r2SCAN meta-GGA run on ordered Ga0.5Al0.5N (Cm) finished: formation energy from the elements = -1.18 eV atom⁻¹
rev-vdW-DF2 run on NbMoS4, Al substituting for Mo in a sheet, under +4% of biaxial strain in its plane, 16.7% Al finished: D(E) averaged from about 0.4 eV below to about 0.4 eV above EF = 0.457 states/eV per atom